Simulation summary

Q: What does hybrid DFT (HSE06) give for a threefold-coordinated Si atom with one dangling bond and three O neighbours, near the interface between SiO2 and Si0.75Ge0.25(001) strained to the Si lattice (3.6 Å into the amorphous SiO2 from interface 2, total charge 0, reaction: Si-H + NH3 → Si-NH2 + H2) (remark: one path at one site in one model; an end point may not be fully relaxed; not checked against measurements)?
A: The transition-state energy relative to the isolated neutral passivated site and gas-phase NH3 is 1.62 eV.